{"compound": "SrTiO3 (perovskite)", "system": "(110) thin film at an equibiaxial strain of +0.5%, P1 phase, pseudocubic coordinates with a ≤ b, single-domain response at fixed strain and 0 K", "method": "r2SCAN+rVV10 with PBEsol's Born charges and ε∞", "remark": "this method missed its lab check; a very soft mode makes the permittivity uncertain normal to the film; functionals disagree over twofold along one direction; functionals disagree on how polar it is; the cell is polar, so this may be a frozen ferroelectric's response; its symmetry isn't settled; omits the quantum motion that keeps real SrTiO3 non-polar", "mean static dielectric constant ε0": 481, "static k value in the film thickness direction": 520, "εs along a": 640, "zero-frequency dielectric constant for E ∥ b": 620, "c-axis static dielectric constant": 182}
{"compound": "Pca2₁ ZrO2 with 6.25% Ti on the cation sites", "system": "(001)-oriented film at +1% biaxial strain, single Zr30Ti2O64 special quasirandom structure", "method": "r2SCAN", "remark": "not checked against measurements", "mean strain-clamped static permittivity, electronic plus ionic": 29.3, "ε⊥ (static, normal to the film plane, fixed strain)": 32.1, "average high-frequency dielectric constant ε∞": 5.11, "clamped static relative permittivity along a (long axis)": 23.0, "ε22^S (static)": 32.8, "static dielectric constant along the polar c axis at fixed strain": 32.1}